DFT results

Ta(CH3O) adsorbed on N-terminated ε-TaN(10-11) by rev-vdW-DF2 → nearest-neighbour Ta_ads–N_surf distance 2.02 Å, shortest Ta-Ta bond length at the adsorbate/surface interface 2.87 Å, length of the C–H bond in the adsorbed state 1.10 Å, length of the Ta–O bond in the adsorbed state 1.88 Å, length of the C–O bond in the adsorbed state 1.41 Å